DFT results

Within SevenNet-l3i5 (machine-learned potential), CdPb2Zn2Se5 (space group R3m) (on the lattice of CdHg2Zn2Se5) (remark: without LO-TO splitting) is found to have a highest Γ-point phonon frequency of 226 cm-1.